- Au-Ni compound Au<sub>5</sub>Ni in P4/mmm, in the Pt<sub>5</sub>Ni lattice: hybrid DFT (HSE06) density of states N(E) averaged over approximately E<sub>F</sub> ± 0.2 eV 0.294 states/eV per atom
- Ti-Cd-Sn compound TiCd<sub>2</sub>Sn in P4/mmm, in the TiAu<sub>2</sub>Sn lattice: DFT (r2SCAN) density of states N(E) averaged over approximately E<sub>F</sub> ± 0.2 eV 0.337 states/eV per atom, ⟨v<sub>F</sub>⟩ 5.801 10⁵ m/s, unscreened plasma energy averaged over polarisation directions 4.468 eV, ω<sub>p</sub> (basal plane) 4.574 eV, intraband plasma energy for polarisation parallel to the c axis 4.248 eV, direction-averaged ρλ 17.34 10⁻¹⁶ Ω m²
- ordered InTe<sub>0.5</sub>Se<sub>0.5</sub> in P4mm: OFR2 density of states N(E) averaged over approximately E<sub>F</sub> ± 0.2 eV 0.411 states/eV per atom, ⟨v<sub>F</sub>⟩ 8.788 10⁵ m/s
- ordered Ba<sub>0.5</sub>Ca<sub>0.5</sub>PtN in P-4m2: hybrid DFT (HSE06) density of states N(E) averaged over approximately E<sub>F</sub> ± 0.2 eV 0.239 states/eV per atom
- MgAu<sub>3</sub>B (magnesium gold boride) in Amm2: rev-vdW-DF2 density of states N(E) averaged over approximately E<sub>F</sub> ± 0.2 eV 0.344 states/eV per atom
- BaCuPF in P4/nmm: DFT-PBEsol density of states N(E) averaged over approximately E<sub>F</sub> ± 0.2 eV 0.332 states/eV per atom, G<sub>VRH</sub> 36.16 GPa, aggregate Young's modulus Y (VRH) 92.64 GPa, c<sub>11</sub> 134.7 GPa, c<sub>12</sub> 28.98 GPa, c<sub>13</sub> 52.76 GPa
- LaZrPd2 in P4/mmm: DFT-PBEsol density of states N(E) averaged over approximately E<sub>F</sub> ± 0.2 eV 1.044 states/eV per atom, unscreened plasma energy averaged over polarisation directions 5.090 eV, ω<sub>p</sub> (basal plane) 5.446 eV, intraband plasma energy for polarisation parallel to the c axis 4.292 eV, direction-averaged ρλ 9.343 10⁻¹⁶ Ω m², basal-plane resistivity scaling figure of merit (ρ<sub>0λ</sub>) 8.497 10⁻¹⁶ Ω m²
- Au-Ga compound AuGa in I4<sub>1</sub>/amd: r2SCAN-L density of states N(E) averaged over approximately E<sub>F</sub> ± 0.2 eV 0.435 states/eV per atom, ⟨v<sub>F</sub>⟩ 7.555 10⁵ m/s
- Zn4SSe2Te in P4/mmm: DFT-PBEsol density of states N(E) averaged over approximately E<sub>F</sub> ± 0.2 eV 0.283 states/eV per atom
- ScTaN<sub>2</sub> (scandium tantalum nitride) in P6<sub>3</sub>/mmc: TM density of states N(E) averaged over approximately E<sub>F</sub> ± 0.2 eV 0.023 states/eV per atom
- Sc-Pb compound ScPb in Cmcm: hybrid DFT (HSE06) density of states N(E) averaged over approximately E<sub>F</sub> ± 0.2 eV 0.442 states/eV per atom, ⟨v<sub>F</sub>⟩ 5.792 10⁵ m/s
- Rh-Ir compound Rh<sub>3</sub>Ir in Pm-3m: SCAN density of states N(E) averaged over approximately E<sub>F</sub> ± 0.2 eV 1.172 states/eV per atom, ⟨v<sub>F</sub>⟩ 5.335 10⁵ m/s